DFT results

crystal & space group & system & theory & deformation potential constant E1 for electrons [eV] \\
\hline
BiInS3 & P21/m & temperature: 600, bands: hse06, carriers: electrons, doping: 19 & strained cells' levels (r2SCAN, without spin-orbit coupling) & 3.0 \\
monoclinic AgGaSe3Zn & Cm, #8 & - & strained cells' levels (r2SCAN, without spin-orbit coupling) & 5.7 \\
monoclinic Bi3SbSe6 & P21/m, #11 & - & strained cells' levels (r2SCAN, without spin-orbit coupling) & 3.7 \\
rhombohedral BiMgO3 & R3, #146 & - & strained cells' levels (r2SCAN, without spin-orbit coupling) & 2.4 \\